Li2InPaBr8 (P2/m, #10) by hybrid DFT (HSE06) -> computed band gap Eg 1.3 eV
LiCl3 (P21/m) by r2SCAN+rVV10 shifted to the HSE06 gap -> RI (long-wavelength limit) 1.76, high-frequency dielectric constant 3.11, index of refraction at 589 nm 1.81, Δn (long-wavelength limit) 0.424, Δn(589 nm) 0.481, Abbe number 22
Ni4Pt5Ag (P4/mmm, #123) by DFT (r2SCAN) -> magnetization M 0.5 μB/atom
SrU2S5 (P21/c, #14) by DFT (r2SCAN) -> electron effective mass mn* (density of states) 7.7 m0, NC (300 K) 5.4e+20 per cm³, gap to the next-higher conduction band in the same spin channel 0.00 eV, energy separation to the opposite-spin conduction band minimum 0.84 eV, effective mass of holes 7.2 m0, m*_DOS,h 5.4 m0